Computed values

[r2SCAN] a-InGaZnO (In:Ga:Zn = 2:1:3), O atom (bonded to 3 In and 1 Zn; 2.85 Å from the defect) at an O vacancy holding one H (charge +1; as H on metal; the missing O was bonded to 2 In and 2 Zn; nearest metals Zn at 1.8 Å, In at 2.0 Å, In at 2.5 Å, Zn at 2.7 Å and In at 3.5 Å) (remark: not checked against measurements; a learned potential made the glass; without the cell's charged background, about 0.2 eV higher per unit of positive charge; with the core hole its sign may differ): initial-state O 1s core-level binding energy shift relative to the O average in the defect-free film = 0.76 eV, O 1s binding energy shift without final-state effects, relative to the same atom in the absence of the defect = -0.01 eV
[r2SCAN] gallium zinc oxide (amorphous, 5 Ga per 1 Zn), O atom (bonded to 2 Ga and 1 Zn; 3.82 Å from the defect) at interstitial H (charge -1; as H on metal; nearest metals Ga at 1.5 Å, Zn at 2.1 Å, Ga at 2.5 Å, Ga at 2.8 Å and Ga at 2.9 Å) (remark: not checked against measurements; a learned potential made the glass; usually not the lowest form at this charge; without the cell's charged background, about 0.2 eV higher per unit of positive charge; with the core hole its sign may differ): initial-state O 1s core-level binding energy shift relative to the O average in the defect-free film = -0.12 eV, O 1s binding energy shift without final-state effects, relative to the same atom in the absence of the defect = -0.01 eV
[r2SCAN] amorphous In-Ga oxide (In:Ga = 1:1), O atom (of a hydroxyl; neighbours Ga at 1.91 Å (which has 5 O), Ga at 1.99 Å (5 O); H at 0.989 Å; 0.99 Å from the defect) at interstitial H (charge -1; as a hydroxyl; nearest metals In at 2.4 Å, Ga at 2.4 Å, Ga at 2.5 Å, Ga at 2.8 Å and Ga at 3.1 Å) (remark: not checked against measurements; a learned potential made the glass; it may ionize in a larger cell; metals trap two of the electrons, and in HSE06 such forms are almost never as stable as charge +1; without the cell's charged background, about 0.2 eV higher per unit of positive charge; with the core hole its sign may differ): initial-state O 1s core-level binding energy shift relative to the O average in the defect-free film = 0.80 eV, O 1s binding energy shift without final-state effects, relative to the same atom in the absence of the defect = 0.65 eV
[r2SCAN] a-InGaZnO (In:Ga:Zn = 2:3:1), O atom (bonded to 2 In and 1 Ga; 3.02 Å from the defect) at an O vacancy holding two H (charge +2; as one H on metal and a hydroxyl; the missing O was bonded to 1 In, 2 Ga and 1 Zn; nearest metals Ga at 1.8 Å, Ga at 2.3 Å, In at 2.4 Å, Zn at 2.8 Å and Ga at 3.4 Å) (remark: not checked against measurements; a learned potential made the glass; without the cell's charged background, about 0.2 eV higher per unit of positive charge; with the core hole its sign may differ): initial-state O 1s core-level binding energy shift relative to the O average in the defect-free film = -0.46 eV, O 1s binding energy shift without final-state effects, relative to the same atom in the absence of the defect = 0.04 eV
[r2SCAN] amorphous In-Zn oxide (In:Zn = 5:1), O atom (bonded to 2 In and 1 Zn; to 3 In and 1 Zn without the defect; 2.89 Å from the defect) at an O vacancy holding two H (charge 0; as two H on metals; the missing O was bonded to 2 In and 1 Zn; nearest metals Zn at 2.0 Å, In at 2.2 Å, In at 2.5 Å, Zn at 2.7 Å and In at 3.5 Å) (remark: not checked against measurements; a learned potential made the glass; includes a lasting rearrangement of the glass; with the core hole its sign may differ): initial-state O 1s core-level binding energy shift relative to the O average in the defect-free film = -0.60 eV, O 1s binding energy shift without final-state effects, relative to the same atom in the absence of the defect = -0.42 eV
[r2SCAN] amorphous In-Ga oxide (In:Ga = 1:2), O atom (bonded to 1 In and 2 Ga; 3.61 Å from the defect) at interstitial H (charge +1; as a hydroxyl; nearest metals Ga at 2.3 Å, Ga at 2.4 Å, In at 2.8 Å, Ga at 3.0 Å and Ga at 3.0 Å) (remark: not checked against measurements; a learned potential made the glass; without the cell's charged background, about 0.2 eV higher per unit of positive charge; with the core hole its sign may differ): initial-state O 1s core-level binding energy shift relative to the O average in the defect-free film = -0.06 eV, O 1s binding energy shift without final-state effects, relative to the same atom in the absence of the defect = 0.06 eV
[r2SCAN] amorphous Ga-Zn oxide (Ga:Zn = 1:1), O atom (bonded to 2 Ga and 2 Zn; 2.57 Å from the defect) at an O vacancy with one H 2.5 Å away (charge -1; as H on metal; the missing O was bonded to 1 Ga and 2 Zn; the metals nearest to the vacant site are Ga at 1.6 Å, Zn at 1.7 Å, Zn at 2.2 Å, Ga at 2.9 Å and Ga at 3.3 Å) (remark: not checked against measurements; a learned potential made the glass; metals trap two of the electrons; without the cell's charged background, about 0.2 eV higher per unit of positive charge; with the core hole its sign may differ): initial-state O 1s core-level binding energy shift relative to the O average in the defect-free film = -0.30 eV, O 1s binding energy shift without final-state effects, relative to the same atom in the absence of the defect = 0.08 eV
[r2SCAN] non-crystalline InGaZnO₄ formed by cooling at 270 kelvin per picosecond, O atom (neighbours Zn at 1.94 Å (which has 4 O), Zn at 2.05 Å (4 O), In at 2.07 Å (5 O), Zn at 2.13 Å (4 O); 1.94 Å from the defect) at an O vacancy (charge +2; the missing O was bonded to 1 In, 1 Ga and 1 Zn; nearest metals Zn at 1.9 Å, In at 2.2 Å, Zn at 2.5 Å, Ga at 3.1 Å and Zn at 3.4 Å) (remark: not checked against measurements; a learned potential made the glass; includes a lasting rearrangement of the glass; without the cell's charged background, about 0.2 eV higher per unit of positive charge; with the core hole its sign may differ): initial-state O 1s core-level binding energy shift relative to the O average in the defect-free film = 0.35 eV, O 1s binding energy shift without final-state effects, relative to the same atom in the absence of the defect = 0.95 eV
[r2SCAN] amorphous In-Ga-Zn oxide (In:Ga:Zn = 3:1:1), O atom (bonded to 3 In; to 4 In without the defect; 2.84 Å from the defect) at an O vacancy with one H 3.9 Å away (charge +1; as H on metal; the missing O was bonded to 1 In and 3 Zn; the metals nearest to the vacant site are Zn at 2.0 Å, Zn at 2.1 Å, Zn at 2.4 Å, In at 2.5 Å and In at 3.0 Å) (remark: not checked against measurements; a learned potential made the glass; without the cell's charged background, about 0.2 eV higher per unit of positive charge; with the core hole its sign may differ): initial-state O 1s core-level binding energy shift relative to the O average in the defect-free film = -0.06 eV, O 1s binding energy shift without final-state effects, relative to the same atom in the absence of the defect = -0.24 eV
[r2SCAN] indium zinc oxide (amorphous, 1 In per 2 Zn), O atom (bonded to 1 In and 3 Zn; 3.76 Å from the defect) at interstitial H (charge -1; as a hydroxyl; nearest metals Zn at 2.3 Å, In at 2.4 Å, Zn at 2.5 Å, Zn at 2.6 Å and In at 3.1 Å) (remark: not checked against measurements; a learned potential made the glass; it may ionize in a larger cell; metals trap two of the electrons, and in HSE06 such forms are almost never as stable as charge +1; includes a lasting rearrangement of the glass; without the cell's charged background, about 0.2 eV higher per unit of positive charge; with the core hole its sign may differ): initial-state O 1s core-level binding energy shift relative to the O average in the defect-free film = 0.04 eV, O 1s binding energy shift without final-state effects, relative to the same atom in the absence of the defect = 0.21 eV
[r2SCAN] indium zinc oxide (amorphous, 1 In per 5 Zn), O atom (bonded to 2 In and 2 Zn; to 1 In and 3 Zn without the defect; 2.86 Å from the defect) at an O vacancy (charge 0; the missing O was bonded to 1 In and 3 Zn; nearest metals Zn at 1.3 Å, Zn at 1.5 Å, Zn at 2.1 Å, In at 2.6 Å and In at 3.4 Å) (remark: not checked against measurements; a learned potential made the glass; includes a lasting rearrangement of the glass; with the core hole its sign may differ): initial-state O 1s core-level binding energy shift relative to the O average in the defect-free film = -0.12 eV, O 1s binding energy shift without final-state effects, relative to the same atom in the absence of the defect = 0.03 eV
[r2SCAN] indium gallium oxide (amorphous, 2 In per 1 Ga), O atom (bonded to 2 In and 1 Ga; 3.06 Å from the defect) at an O vacancy holding one H (charge -1; as H on metal; the missing O was bonded to 2 In and 1 Ga; nearest metals Ga at 1.9 Å, In at 2.1 Å, In at 2.3 Å, In at 3.2 Å and Ga at 3.3 Å) (remark: not checked against measurements; a learned potential made the glass; metals trap two of the electrons, and in HSE06 such forms are almost never as stable as charge +1; without the cell's charged background, about 0.2 eV higher per unit of positive charge; with the core hole its sign may differ): initial-state O 1s core-level binding energy shift relative to the O average in the defect-free film = -0.65 eV, O 1s binding energy shift without final-state effects, relative to the same atom in the absence of the defect = -0.14 eV
[r2SCAN] amorphous In-Ga oxide (In:Ga = 1:5), O atom (bonded to 1 In and 2 Ga; 3.27 Å from the defect) at an O vacancy holding one H (charge -1; as H on metal; the missing O was bonded to 1 In and 2 Ga; nearest metals In at 1.8 Å, Ga at 2.0 Å, Ga at 2.2 Å, Ga at 3.3 Å and Ga at 3.5 Å) (remark: not checked against measurements; a learned potential made the glass; metals trap two of the electrons, and in HSE06 such forms are almost never as stable as charge +1; without the cell's charged background, about 0.2 eV higher per unit of positive charge; with the core hole its sign may differ): initial-state O 1s core-level binding energy shift relative to the O average in the defect-free film = -0.20 eV, O 1s binding energy shift without final-state effects, relative to the same atom in the absence of the defect = 0.14 eV
[r2SCAN] a-In₂O₃, O atom (neighbours In at 2.13 Å (which has 6 O), In at 2.17 Å (6 O), In at 2.21 Å (5 O), In at 2.31 Å (6 O); 2.37 Å from the defect) at an O vacancy holding one H (charge +1; as H on metal; the missing O was bonded to 4 In; nearest metals In at 2.0 Å, In at 2.4 Å, In at 2.5 Å, In at 2.6 Å and In at 3.4 Å) (remark: not checked against measurements; a learned potential made the glass; without the cell's charged background, about 0.2 eV higher per unit of positive charge; with the core hole its sign may differ): initial-state O 1s core-level binding energy shift relative to the O average in the defect-free film = 0.19 eV, O 1s binding energy shift without final-state effects, relative to the same atom in the absence of the defect = 0.47 eV
[r2SCAN] amorphous In-Ga-Zn oxide (In:Ga:Zn = 1:1:4), O atom (bonded to 1 Ga and 2 Zn; 3.15 Å from the defect) at an O vacancy holding one H (charge -1; as H on metal; the missing O was bonded to 1 In and 2 Zn; nearest metals Zn at 1.6 Å, Zn at 1.8 Å, In at 1.8 Å, In at 2.8 Å and Zn at 2.8 Å) (remark: not checked against measurements; a learned potential made the glass; metals trap two of the electrons, and in HSE06 such forms are almost never as stable as charge +1; without the cell's charged background, about 0.2 eV higher per unit of positive charge; with the core hole its sign may differ): initial-state O 1s core-level binding energy shift relative to the O average in the defect-free film = -0.41 eV, O 1s binding energy shift without final-state effects, relative to the same atom in the absence of the defect = 0.07 eV
[r2SCAN] indium gallium oxide (amorphous, 3 In per 1 Ga), O atom (bonded to 3 In and 1 Ga; to 2 In and 1 Ga without the defect; 3.60 Å from the defect) at an O vacancy with one H 2.3 Å away (charge -1; as H on metal; the missing O was bonded to 4 In; the metals nearest to the vacant site are Ga at 1.6 Å, In at 2.2 Å, In at 2.3 Å, In at 2.6 Å and In at 3.7 Å) (remark: not checked against measurements; a learned potential made the glass; it may ionize in a larger cell; metals trap two of the electrons, and in HSE06 such forms are almost never as stable as charge +1; without the cell's charged background, about 0.2 eV higher per unit of positive charge; with the core hole its sign may differ): initial-state O 1s core-level binding energy shift relative to the O average in the defect-free film = 0.67 eV, O 1s binding energy shift without final-state effects, relative to the same atom in the absence of the defect = 0.18 eV
[r2SCAN] gallium zinc oxide (amorphous, 1 Ga per 2 Zn), O atom (bonded to 2 Ga and 2 Zn; 3.32 Å from the defect) at an O vacancy holding one H (charge -1; as H on metal; the missing O was bonded to 2 Ga and 1 Zn; nearest metals Zn at 1.8 Å, Ga at 1.9 Å, Ga at 2.1 Å, Zn at 2.7 Å and Ga at 3.4 Å) (remark: not checked against measurements; a learned potential made the glass; metals trap two of the electrons, and in HSE06 such forms are almost never as stable as charge +1; without the cell's charged background, about 0.2 eV higher per unit of positive charge; with the core hole its sign may differ): initial-state O 1s core-level binding energy shift relative to the O average in the defect-free film = 0.91 eV, O 1s binding energy shift without final-state effects, relative to the same atom in the absence of the defect = 0.09 eV
[r2SCAN] indium zinc oxide (amorphous, 1 In per 3 Zn), O atom (bonded to 4 Zn; 3.65 Å from the defect) at an O vacancy holding one H (charge +1; as H on metal; the missing O was bonded to 1 In and 3 Zn; nearest metals In at 1.8 Å, Zn at 2.1 Å, Zn at 2.2 Å, Zn at 2.2 Å and In at 3.3 Å) (remark: not checked against measurements; a learned potential made the glass; without the cell's charged background, about 0.2 eV higher per unit of positive charge; with the core hole its sign may differ): initial-state O 1s core-level binding energy shift relative to the O average in the defect-free film = 0.10 eV, O 1s binding energy shift without final-state effects, relative to the same atom in the absence of the defect = 0.07 eV
[r2SCAN] a-InGaZnO (In:Ga:Zn = 1:4:1), O atom (neighbours Ga at 1.90 Å (which has 5 O), Zn at 1.99 Å (3 O), In at 2.20 Å (5 O), In at 2.22 Å (5 O); 2.56 Å from the defect) at interstitial H (charge -1; as H on metal; nearest metals Zn at 1.8 Å, In at 1.9 Å, Ga at 2.9 Å, Zn at 2.9 Å and In at 3.1 Å) (remark: not checked against measurements; a learned potential made the glass; usually not the lowest form at this charge; without the cell's charged background, about 0.2 eV higher per unit of positive charge; with the core hole its sign may differ): initial-state O 1s core-level binding energy shift relative to the O average in the defect-free film = -0.47 eV, O 1s binding energy shift without final-state effects, relative to the same atom in the absence of the defect = -0.50 eV